Calculated properties

crystal, case, method, remark, "minimum segregation energy over all sites, relative to a substitutional site in bulk Mo (negative if bound) [eV]"
bcc Mo Σ11 (332)[1-10] symmetric tilt grain boundary containing Zr, 1 solute atom per 0.93 nm², PBEsol, the same calculation in r2SCAN missed its lab check, -0.73